First-principles data

| formula | symmetry | system | lab value | method | result |
|---|---|---|---|---|---|
| Ge$_{2}$Te$_{5}$Y$_{2}$ | P$\bar{3}$m1 | -0.5% uniaxial strain along [1-100] | - | rev-vdW-DF2 | unit-cell parameter a 4.282 angstrom; lattice parameter c 17.42 angstrom; theoretical density 5.753 g/cc; mean nearest-neighbour distance 2.986 angstrom; minimum first-shell distance around Y 2.964 angstrom; maximum distance from Y to its first-shell neighbors 3.209 angstrom |
| CoFeNi$_{2}$ | R$\bar{3}$m | -1.5% biaxial strain in the (0001) plane | - | DFT (PBEsol) | unit-cell parameter a 2.421 angstrom; lattice parameter c 24.46 angstrom; theoretical density 9.317 g/cc; mean nearest-neighbour distance 2.421 angstrom; minimum first-shell distance around Ni 2.421 angstrom; maximum distance from Ni to its first-shell neighbors 2.483 angstrom |
| CoFeNi | Imm2 | +1.5% uniaxial strain along [010] | - | DFT-LDA | unit-cell parameter a 2.382 angstrom; b lattice parameter 3.533 angstrom; lattice parameter c 7.278 angstrom; theoretical density 9.405 g/cc; mean nearest-neighbour distance 2.382 angstrom; minimum first-shell distance around Co 2.382 angstrom |
| ordered Hf$_{0.25}$Zr$_{0.25}$Ti$_{0.5}$S$_{2}$ | Cmm2 | - | - | DFT (PBE) | unit-cell parameter a 8.495 angstrom; b lattice parameter 8.505 angstrom; lattice parameter c 7.143 angstrom; theoretical density 4.002 g/cc; mean nearest-neighbour distance 2.397 angstrom; minimum first-shell distance around S 2.332 angstrom |
| AuNiSn$_{2}$Tl$_{2}$ | Pna2$_{1}$ | - | - | DFT (PBE) | unit-cell parameter a 6.900 angstrom; b lattice parameter 14.71 angstrom; lattice parameter c 5.738 angstrom |
| CdPbSe$_{2}$ | R$\bar{3}$m | +1.5% biaxial strain in the (0001) plane | - | DFT (r2SCAN) | unit-cell parameter a 4.248 angstrom; lattice parameter c 40.59 angstrom; theoretical density 7.501 g/cc; mean nearest-neighbour distance 2.953 angstrom; minimum first-shell distance around Se 2.883 angstrom; maximum distance from Se to its first-shell neighbors 3.073 angstrom |
| B2 PtMn | Pm-3m | at 10 GPa | - | DFT (PBEsol) | unit-cell parameter a 3.031 angstrom; theoretical density 14.92 g/cc; mean nearest-neighbour distance 2.624 angstrom; shortest Pt–X distance (X any atom) 2.624 angstrom |
| ordered Sb$_{2}$Se$_{1.5}$S$_{1.5}$ | Pmn2$_{1}$ | - | - | PBE+D3(BJ) | unit-cell parameter a 3.916 angstrom; b lattice parameter 11.48 angstrom; lattice parameter c 11.13 angstrom; theoretical density 5.442 g/cc; mean nearest-neighbour distance 2.601 angstrom; minimum first-shell distance around Se 2.639 angstrom |
| KCo3F10 | Pma2 | - | - | PBE+U | unit-cell parameter a 7.575 angstrom; b lattice parameter 6.446 angstrom; lattice parameter c 7.203 angstrom |
| ordered MgGe$_{0.5}$Si$_{0.5}$O$_{3}$ | Cc | +2.4% uniaxial strain along [010] | - | DFT (r2SCAN) | unit-cell parameter a 10.19 angstrom; b lattice parameter 9.035 angstrom; lattice parameter c 5.357 angstrom; theoretical density 3.572 g/cc; mean nearest-neighbour distance 1.743 angstrom; minimum first-shell distance around Si 1.611 angstrom |
| fluorite-type LuH2 | Fm-3m | - | a = 5.033 Å (fluorite type), density = 9.22 g/cm³ (fluorite) | DFT (PBEsol) | unit-cell parameter a 4.963 angstrom; theoretical density 9.615 g/cc; mean nearest-neighbour distance 2.149 angstrom |
| Pb3GeSn2 | Imm2 | - | - | DFT (PBE) | unit-cell parameter a 4.684 angstrom; b lattice parameter 4.750 angstrom; lattice parameter c 20.46 angstrom; theoretical density 6.796 g/cc; mean nearest-neighbour distance 2.870 angstrom; minimum first-shell distance around Ge 2.768 angstrom |